First-principles data

formula & symmetry & system & functional & remark & result \\
\hline
non-crystalline SiO2 bearing 4.1 surface OH groups per nm² & - & reaction O-H* + O-GaCl2* → (O)2GaCl* + HCl (later ligand exchange; following O-H* + GaCl3 → O-GaCl2* + HCl; the grafted Ga is bonded to one O and one OH of the surface), lateral cell size 1.45 nm² & rev-vdW-DF2//r²SCAN+rVV10 & r2SCAN+rVV10 missed its lab check on barriers; one patch of a glass that a learned potential made; other bonds change too & reverse activation energy relative to the adsorbed products 0.32 eV; overall barrier height including desorption, max(E_j − E_i) over all states i and later states j 1.73 eV \\
gas-phase dissociative electron attachment e⁻ + AsMe2(NHtBu) → AsMe2 + NHtBu⁻ & - & - & r²SCAN-D4//ωB97X-D3(BJ) & not checked against measurements & thermochemical threshold at 0 K 1.84 eV \\
zirconium orthosilicate & I41/amd, No. 141 & N dopant on an O site (N_{O}), charge +2, spin 1/2, about C1 symmetry, nucleus: Si with 4 O at 1.60 to 1.78 Å, 2.58 Å from the atom with the most spin & HSE & a lower, rearranged state exists; the isotropic part lacks core polarization & eigenvalue of A(²⁹Si) closest to zero -20.2 MHz; intermediate-magnitude principal value of the ²⁹Si hyperfine tensor -21.1 MHz; ²⁹Si HF tensor principal value A_ii (largest in magnitude) -31.3 MHz \\
O vacancy decorated with NH near the interface of amorphous HfO2 on amorphous In2O3 & - & in the amorphous In2O3, 2.4 Å away from interface 1 & HISS & one site in one model; a lower structure may be missing; the passivant doesn't stay bonded at the defect; the defect moves or rebonds away from this site; not checked against measurements & binding energy E_B w.r.t. an isolated NH radical (E_F = (E_C + E_V)/2 in a-In2O3, positive means bound) 3.19 eV \\
nitrogen vacancy with an added oxygen atom near the interface of Al2O3 deposited on GaN(0001) & - & 0.9 Å inside GaN from interface 2, Al2O3/GaN on the (000-1) N face & HSE & one site in one model; not checked against measurements & binding energy of O relative to a free O atom (positive if bound), charge state +1 before and after binding 7.58 eV; binding energy of O relative to a free O atom (positive if bound), charge state -1 before and after binding 6.97 eV; E_bind(O) (isolated-atom reference, exothermic positive, E_F at midgap of GaN) 7.58 eV; O removal energy referenced to the free atom at E_F = E_v + E_g of GaN (positive if bound) 7.58 eV \\
third transition state in the aqueous cleavage of the In-As bond of In(OH)2(H2O)-AsH2 (a cluster model of InAs) by acetic acid & - & 3 further explicit waters, etchant at 1 mol/L, a path on which the metal first binds the new group; at this point: In-As breaks & ωB97M-V/SMD//B3LYP-D4 & - & Wiberg index of the scissile In–As bond to the leaving group 0.13; central In atomic charge (IAO) 1.50 e; IAO atomic charge on the departing As atom 0.15 e \\
Ga vacancy near the Al2O3/Ga-terminated GaAs(001) interface & - & 3.2 Å into the GaAs from interface 1, the upper cation-terminated (001) face of GaAs against Al2O3, at a site bonded to 4 As, Fermi level at the VBM of GaAs, against α-Ga & r²SCAN & one site in one model; includes a wider rearrangement of the stack; not checked against measurements & formation energy of the -1 charge state 3.21 eV \\
Si3N4/Al0.25Ga0.75N stack with interfaces on the polar Al0.25Ga0.75N faces & - & Si atom (bonded to 4 N at 1.66 to 1.76 Å; 3.4 Å from the defect's centre; 3.3 Å into the amorphous Si3N4 from the interface at the N face (000-1) of Al0.25Ga0.75N) at an N vacancy (charge -1; 4.0 Å into the amorphous Si3N4 from the interface at the N face (000-1) of Al0.25Ga0.75N) in a stack & HSE & one small model of the interface; a bond of the stack has broken & ground-state IAO charge of Si 1.46 e \\
hafnium monocarbide & Fm-3m, No. 225 & Mo diffusing interstitially & r²SCAN & not checked against measurements & barrier to long-range 3D migration 0.91 eV; solution energy at the highest saddle point, relative to bulk Mo 10.67 eV \\
ruthenium metal & P63/mmc, No. 194 & decohesion at a (0001) layer of copper atoms substituting for ruthenium, Cu sheet density 15.79 nm⁻² (1 per primitive in-plane cell), no net charge, cleaved between atomic layers 2.13 Å apart, then relaxed with Cu on the surface & r²SCAN & - & WF (of the face with Cu) 4.51 eV \\
NH3 adlayer on Al-terminated D0_23 ZrAl3(110) & - & lateral cell area: 1.47 nm² & optB88-vdW//rev-vdW-DF2 & not checked against measurements & mean adsorption energy (per adsorbate, negative for favorable adsorption) at a surface density of 0.7 nm⁻² -0.92 eV; mean adsorption energy (per adsorbate, negative for favorable adsorption) at a surface density of 2.7 nm⁻² -0.78 eV; mean adsorption energy (per adsorbate, negative for favorable adsorption) at a surface density of 4.1 nm⁻² -0.70 eV; mean adsorption energy (per adsorbate, negative for favorable adsorption) at a surface density of 5.4 nm⁻² -0.58 eV; mean adsorption energy (per adsorbate, negative for favorable adsorption) at a surface density of 6.1 nm⁻² -0.54 eV \\
4H-silicon carbide & P63mc, No. 186 & Cl dopant on a C site paired with an interstitial H atom (Cl_{C}–H_{i}), k configuration on the C sublattice, M(q = +2) = 0 μ_B, M(q = +1) = 1 μ_B & HISS & - & generalized coordinate change ΔQ, charge states +2/+1 1.66 amu^½ Å; largest atom displacement on changing charge state, +2/+1 0.29 angstrom \\
gallium(III) nitride & - & S dopant on a N site paired with a Ga monovacancy (S_{N}–V_{Ga}), charge +1, C3v symmetry, local vibrational mode: the only one, 2-fold degenerate, in a phonon gap & RPBE at r²SCAN's lattice & its lab check passed, but had no case like this; the ground state's spin is unsure & harmonic wavenumber 338 cm^-1 \\
breaking of the Al-N bond in a cluster model of AlN, AlF2(H2O)-NHAl(OH)2(H2O), on reaction with HF in the aqueous phase & - & explicit solvation by 3 further H2O, 1 mol dm⁻³ etchant, mechanism in which the metal first coordinates the new ligand & ωB97M-V/C-PCM//B3LYP-D4 & this method missed its lab check; the metal has fewer neighbors than in many solids, so may react far more easily than its film; the metal may hold too few waters; ωB97M-V's barriers on metals are below measured ones; forms with a further bridge, which can be much lower, were left out & free energy of activation ΔG_act (25 °C, max. rise from reactants or any prior minimum) 39.4 kJ mol⁻¹; per-bond log10 TST rate (rate in s⁻¹) for 1 M etchant at T = 25 °C 5.9 \\
Si on C's site near the interface of nitrided SiO2 on the polar faces of 4H-SiC & - & 5.8 Å into the 4H-SiC from interface 2, the C face, (000-1), of 4H-SiC against nitrided SiO2, at a site bonded to 4 Si & HSE & one site in one model & total spin moment in charge state +2 0.00 μ_B; minimum bond length at the Si atom (Si–Si bond), charge state +2 2.159 angstrom; Q(Si) from IAO analysis, charge state +2 0.00 e \\
amorphous InGaZnO4 (cooled at 3 K/ps) & - & O atom (bonded to 2 In, 1 Ga and 1 Zn; 3.94 Å from the defect) at an O vacancy with one H 4.4 Å away (charge +1; as H on metal; the missing O was bonded to 2 Ga and 1 Zn; the metals nearest to the vacant site are Ga at 1.8 Å, Ga at 2.0 Å, Zn at 2.7 Å, Zn at 2.9 Å and Zn at 3.2 Å) & r²SCAN & such values missed their lab check; a learned potential made the glass; the sign means little, as η is near 1 & ¹⁷O quadrupole coupling constant (C_Q) 2.42 MHz; electric field gradient asymmetry parameter 0.97 \\
Si diffusion along the Σ3 (110) twist grain boundary in bcc Mo & - & - & r²SCAN & this method missed its lab check & substitutional Si energy relative to the most stable Si site there 0.00 eV; excess energy of the Si_Mo–V_Mo defect complex over the most favorable Si state there 2.37 eV; Si interstitial(cy) energy relative to the Si ground-state configuration there 3.69 eV \\
hydroxylated wurtzite ZnO(0001) (5.6 bridging OH/nm²) & - & C atom (in CH3In; bonded to 3 H and In) of the adsorbed product of the step O-H* + O-InMe2* → (O)2InMe* + CH4 (earlier: InMe3 binds at O-H and loses Me as CH4), surface coverage 0.92 nm⁻² & PBEsol ΔSCF on r²SCAN+rVV10 geometries & its lab check passed, but had no case like this; the slab has an unscreened polarization field; the slab's own field lowers the top's lines by roughly 0.2 eV against the substrate's; the product may have lower forms & binding energy E_b of the carbon 1s level with respect to the vacuum level of the surface without adsorbates (calibrated to one measured line) 287.76 eV \\
As2Se3 in non-crystalline form & - & one NH3 molecule, closest guest–host pair N···As at 2.48 Å, in one cell's bottleneck centred 2.09 Å from the nearest atom of the glass without the guest & r²SCAN+rVV10 & not checked against measurements; a learned potential made the glass; a lower path may be missing & overall permeation barrier along the optimal minimum-energy path (MEP) through the glass, referenced to the isolated gas species 0.12 eV; zero-point contribution to the permeation barrier 0.09 eV \\
the reaction CH3OH* → CH2OH* + H* on Hf/N-terminated HfN(100) & - & - & rev-vdW-DF2 & not checked against measurements & reaction energy with each species adsorbed separately -0.20 eV \\
SiHCl2 adsorbed on Si-terminated Mo3Si(110) precovered with 7.4 Br per nm² & - & 1.35 nm² cell & rev-vdW-DF2 & an adsorbed state may be short-lived & shortest Si-Mo distance (adsorbate Si, surface Mo) 2.65 angstrom; longest chlorine-silicon bond length in the adsorbate 2.12 angstrom; Si–H bond length in the adsorbate 1.48 angstrom \\
V_O–H complex near the Si(001)/HfO2 interface & - & a-HfO2 region, 2.7 Å from interface 1 (top face of Si(001) facing HfO2) & r²SCAN & one site in one model; a nearby site is lower; a lower state of another sort isn't counted; a lower structure may be missing; not checked against measurements & energy of passivation with H2 molecules as the source or sink of atoms (E_F midway between the Si VBM and CBM, negative if exothermic) -0.42 eV \\
bare β-Si3N4(0001) & - & F atom (bonded to Si of the surface) of reacted SiF4 (split into F3Si (on N and Si) and F (on Si)), coverage 0.67 per nm² & PBEsol ΔSCF on r²SCAN+rVV10 geometries & not checked against measurements; the surface is metastable, as it has a lower form; other products may be lower & F 1s binding energy minus that of F bonded to Si in gaseous SiF4 -2.71 eV \\
the reaction NH3* + F* → NH2* + HF* on Mo/Si-terminated tetragonal MoSi2(110) & - & - & rev-vdW-DF2 & - & transition-state N–H bond length for the bond being broken 1.72 angstrom; H-F bond length in the transition state (forming bond) 0.99 angstrom; imaginary frequency of the transition state (magnitude, rigid slab) 174 cm^-1; net atomic Bader charges summed over the adsorbate in the transition state -0.76 e; ZPVE correction to the forward barrier height -0.08 eV \\
isolated Mn adatom on Rh(111) under 1.5% biaxial tensile strain & - & - & GGA-PBEsol & - & minimum adatom–Rh distance at the TS of the lowest-barrier hop 2.37 angstrom; adatom z coordinate at the saddle point of the easiest hop, with the clean surface's topmost atom at z = 0 1.88 angstrom; Bader charge at the saddle point for the most favorable hop 0.62 e; unsigned Hirshfeld spin moment of the adatom in the transition state for the easiest hop 4.22 μ_B \\
gaseous SiBrI2 & - & name: bromodiiodosilyl radical & G0W0@ωB97X-D3(BJ)//ωB97X-D3(BJ) & not checked against measurements & negative of the energy of occupied level 1 relative to vacuum, counted from the highest, degenerate levels grouped 8.5 eV; negative of the energy of occupied level 2 relative to vacuum, counted from the highest, degenerate levels grouped 9.9 eV; negative of the energy of occupied level 3 relative to vacuum, counted from the highest, degenerate levels grouped 10.1 eV; negative of the energy of occupied level 4 relative to vacuum, counted from the highest, degenerate levels grouped 10.4 eV; negative of the energy of occupied level 5 relative to vacuum, counted from the highest, degenerate levels grouped 10.7 eV; negative of the energy of occupied level 6 relative to vacuum, counted from the highest, degenerate levels grouped 11.0 eV \\
amorphous indium zinc oxide with an atomic In:Zn ratio of 2:1 & - & In atom (bonded to 5 O; to 6 O without the defect; 2.45 Å from the defect) at an O vacancy (charge 0; the missing O was bonded to 3 In and 1 Zn; nearest metals In at 2.0 Å, In at 2.1 Å, In at 2.5 Å, Zn at 2.8 Å and In at 3.0 Å) & HSE06 on r²SCAN geometries & such values missed their lab check, which had only other elements; a learned potential made the glass; it may ionize in a larger cell & indium-115 quadrupolar coupling C_Q 175 MHz \\
TiO2 in non-crystalline form & - & reaction Ti-O + H2S → Ti-SH + H-O of one molecule with one Ti-O bond, before the molecule arrives at one representative 1.96 Å Ti–O bond, attacked Ti coordinated by 6 O, leaving O by 3 Ti at 99° and 102° to that bond & r²SCAN+rVV10 & a learned potential made the glass & q_Bader(attacked Ti) 2.30 e; Bader charge of the leaving oxygen -1.17 e \\
hydroxylated (0001) slab of hexagonal La2O3 (OH coverage: 10.0 nm⁻²) & - & Si atom (in Cl3Si; bonded to 3 Cl, and to O of the surface) of reacted SiCl4 (split into Cl3Si (on O) and Cl (on La)), surface coverage 0.83 nm⁻² & HSE06 ΔSCF on r²SCAN+rVV10 geometries & its lab check passed, but had no case like this; one of several forms of this termination; the surface is metastable, as it has a lower form; other products may be lower; a little less sure, as it converged slowly & binding energy E_b of the silicon 2p3/2 level with respect to the vacuum level of the surface without adsorbates (calibrated to one measured line) 106.78 eV \\
bare (110) surface of NiAl & - & ordered monolayer of the phosphonic acid C8H19O3P (R-PO(OH)2 → RPO3H* + ½ H2, R = octyl), grafting density 4.33 molecules/nm², 1 per simulation cell & optB88-vdW on rev-vdW-DF2 geometries & not checked against measurements; noisy by about 0.05 eV & substrate workfunction (WF) before SAM deposition 4.92 eV \\
zircon-type hafnium orthosilicate & - & F dopant on an O site paired with a Ti dopant on a Hf site (F_{O}–Ti_{Hf}), charge -1, spin 1, about Cs symmetry, nucleus: O with 1 Si at 1.61 Å, 1 Hf at 2.13 Å and 1 Ti at 2.26 Å, 2.26 Å from the atom with the most spin & HSE & - & net p-electron spin within the atom's projector augmented-wave sphere -0.003 electrons \\
hydroxylated monoclinic HfO2(001), with 7.6 bridging OH per nm² & - & band of the O-H stretch of hydrogen-bonded OH bonded to two Hf (the higher in wavenumber of 2 such; one mode per cell) at the reacting site after the step O-H* + (O)2HfCl2* → (O)3HfCl* + HCl (earlier: HfCl4 binds at O-H and loses Cl as HCl, then the grafted group loses Cl as HCl to another O-H; one surface proton had also moved), 1.1 nm² cell & r²SCAN+rVV10 & such values missed their lab check in r2SCAN+rVV10; the product may have lower forms; rough for a hydrogen-bonded group & band position with Morse anharmonic correction 3267 cm^-1 \\